DFT results

crystal; space group; system; theory; remark; work function φ [eV]
(11-20)-oriented CaBa3 surface; P-6m2, #187; slab thickness = 6.3 Å; DFT (PBEsol); doubtful: a label or description may not fit the structure that was computed; 2.4